First-principles data

Nb1 O4 Ti1 (100) surface [I-4m2], film 7.8 angstroms in thickness by DFT-PBEsol -> E_surf 0.66 J/m²
In4 Ni1 [Ccce] by MACE-MPA-0 (machine-learned potential) -> formation energy per atom -0.04 eV per atom
KMgSb [P63mc], (10-10) surface, 8.3 Å film by DFT-PBEsol -> electron affinity χ 1.87 eV
Mo3 S4 Se1 Te1 [Cm], nanosheet, number of layers: 1 by PBE+D3(BJ) -> cleavage energy Ecl 0.54 J/m²